Simulation summary

Task: estimate the rev-vdW-DF2 result for N2O(a) → N2(a) + O(a) on Ru(0001) precovered with 2.9 trimethylenemethane/nm² (1.02 nm² cell, tmm: trimethylenemethane) (remark: the saddle has no imaginary mode on a rigid slab; the saddle is mainly another motion than the bond's breaking).
Answer: TS N···O distance (bond cleavage) 1.40 Å, q_ads(TS), net Bader charge -1.05 e and change in forward activation energy on including zero-point energy -0.03 eV